{"compound": "Cl5 Fr2 O1 W1", "space_group": "I4mm, #107", "system": "(100) slab, 14.3 Å film", "method": "DFT (r2SCAN)", "DOS within ~0.2 eV of EF [states/eV per atom]": 0.538}
{"compound": "Au1 In1 Sc1 Zn1", "space_group": "F4̄3m, #216", "system": "(110) slab, 9.4 Å film", "method": "hybrid DFT (HSE06)", "DOS within ~0.2 eV of EF [states/eV per atom]": 0.354}
{"compound": "Ag1 As2 Sc1", "system": "thin film exposing the (101) face, about 11 Å thick (on the ordered crystal's own axes)", "method": "HISS", "DOS within ~0.2 eV of EF [states/eV per atom]": 0.310}
{"compound": "Hf1 Nb2 Se6", "space_group": "C2/m, #12", "method": "HISS", "DOS within ~0.2 eV of EF [states/eV per atom]": 0.375}
{"compound": "Ta3W2Ru", "space_group": "P4/mmm", "system": "(101) surface, 12.1 Å film", "method": "MS-B86bl", "DOS within ~0.2 eV of EF [states/eV per atom]": 0.681}
{"compound": "As1 La4 Te3", "space_group": "R3̄m, #166", "system": "(101̄0) slab, 6.4 Å film", "method": "SG4", "DOS within ~0.2 eV of EF [states/eV per atom]": 0.843}
{"compound": "Rh1 Ti7", "space_group": "Immm, #71", "system": "(100) slab, 7.7 Å film", "method": "DFT (LDA)", "DOS within ~0.2 eV of EF [states/eV per atom]": 1.506}
{"compound": "Hf2 Te6 Ti1", "space_group": "R3̄, #148", "system": "free-standing 2D crystal, 2 layers", "method": "rMS-RPBEl", "remark": "doubtful: the k-mesh, or the interpolation on it, may be too coarse", "DOS within ~0.2 eV of EF [states/eV per atom]": 0.341}
{"compound": "NiB", "space_group": "I41/amd", "system": "(110) surface, 4.1 Å film", "method": "r²SCAN+rVV10", "DOS within ~0.2 eV of EF [states/eV per atom]": 0.343}
{"compound": "La2 P1 Pd6", "system": "thin film exposing the (0001) face, about 11 Å thick (on the ordered crystal's own axes)", "method": "DFT (r2SCAN)", "DOS within ~0.2 eV of EF [states/eV per atom]": 0.407}
{"compound": "Ge1 Mn1 Pt1", "space_group": "P6̄m2, #187", "method": "PBEsol+SOC", "DOS within ~0.2 eV of EF [states/eV per atom]": 0.481, "maximum atom-resolved spin moment [Bohr magnetons]": 3.416, "largest single-atom μ_orb (magnitude) [Bohr magnetons]": 0.032}
{"compound": "Cr1 Mn1 Se4", "space_group": "P2/m, #10", "method": "r²SCAN+rVV10", "DOS within ~0.2 eV of EF [states/eV per atom]": 0.327, "spin polarization near EF [%]": 49.34, "maximum atom-resolved spin moment [Bohr magnetons]": 3.360}
{"compound": "As1 Sc1 Sr1", "space_group": "P4/nmm, #129", "method": "OFR2", "DOS within ~0.2 eV of EF [states/eV per atom]": 0.817}
{"compound": "As1 Sc1", "system": "thin film exposing the (001) face, about 14 Å thick", "method": "WC", "DOS within ~0.2 eV of EF [states/eV per atom]": 0.135}
{"compound": "Ir2 Pd1 Y4", "space_group": "R3̄m, #166", "system": "(101̄1) slab, 8.2 Å film", "method": "DFT (r2SCAN)", "DOS within ~0.2 eV of EF [states/eV per atom]": 0.788}
{"compound": "Cu4 Na1 S4", "space_group": "P3̄m1, #164", "system": "(112̄0) slab, 7.5 Å film", "method": "DFT-PBEsol", "DOS within ~0.2 eV of EF [states/eV per atom]": 0.344}
{"compound": "Ag1 Al2 Au2 Mg1", "space_group": "P3̄m1, #164", "system": "(101̄0) slab, 7.8 Å film", "method": "DFT-PBEsol", "DOS within ~0.2 eV of EF [states/eV per atom]": 0.268}
{"compound": "Ge1 Ta2", "space_group": "Pnma, #62", "system": "(100) slab, 10.2 Å film", "method": "DFT (LDA)", "DOS within ~0.2 eV of EF [states/eV per atom]": 0.605}
{"compound": "Mo1 Nb2 W8", "space_group": "C2/m, #12", "system": "(001) slab, 20.5 Å film", "method": "DFT (r2SCAN)", "DOS within ~0.2 eV of EF [states/eV per atom]": 0.567}
{"compound": "Ga6 Sc1 Y2", "space_group": "P6/mmm, #191", "system": "(101̄0) slab, 6.3 Å film", "method": "DFT (LDA)", "DOS within ~0.2 eV of EF [states/eV per atom]": 0.779}
{"compound": "MgZrRh", "space_group": "P4/nmm", "system": "(100) surface, 13.0 Å film", "method": "HSE12s", "DOS within ~0.2 eV of EF [states/eV per atom]": 0.462}
{"compound": "Ca2GaSi", "space_group": "Amm2", "method": "DFT (r2SCAN)", "DOS within ~0.2 eV of EF [states/eV per atom]": 0.290, "average electron speed at the Fermi level [10⁵ m/s]": 4.538}
{"compound": "hexagonal U₂N₃", "system": "(0001) slab, 11.3 Å film", "method": "rVV10", "DOS within ~0.2 eV of EF [states/eV per atom]": 1.013, "spin polarization near EF [%]": 97.98, "maximum atom-resolved spin moment [Bohr magnetons]": 1.213}
{"compound": "Ag4 Ni1 Sc5", "space_group": "P4/mmm, #123", "method": "hybrid DFT (HSE06)", "DOS within ~0.2 eV of EF [states/eV per atom]": 0.586}